DFT results

r2SCAN+rVV10 predicts that an antimony dopant on a germanium site in double perovskite MgLa₂GeO₆ (1 in 7) has a calculated maximum gap around the Fermi energy of 3.935 eV and a calculated ε(lowest unoccupied) − ε(highest occupied) of 0.507 eV.
PBEsol predicts that a nitrogen dopant on a sulfur site in Rb₂TaSCl₅ [No. 107] (1 in 4) has a calculated maximum gap around the Fermi energy of 1.993 eV and a calculated ε(lowest unoccupied) − ε(highest occupied) of 0.120 eV.
HSE06 predicts that a phosphorus dopant on a selenium site (site 2 of 5) in Cd₆Zn₂Se₅Te₃ [No. 156] (1 in 15) (remark: doubtful) has a calculated maximum gap around the Fermi energy of 1.086 eV.
DD-r2SCANH predicts that YAgZrS₄ [No. 74] has a calculated maximum gap around the Fermi energy of 1.696 eV and a calculated ε(lowest unoccupied) − ε(highest occupied) of 1.696 eV.